Calculated properties

We ran RPBE on interstitial H in Al3Nb in I4/mmm (D022 structure) (remark: not checked against measurements) and found that its relative formation energy of H (most stable site = 0) under extreme Al-rich conditions, at which a native defect forms at no energy cost is 0.29 eV, its relative formation energy of H (most stable site = 0) under extreme Nb-rich conditions, at which a native defect forms at no energy cost is 0.00 eV and its relative formation energy of H (most stable site = 0) at chemical potentials midway between the two limits is 0.00 eV.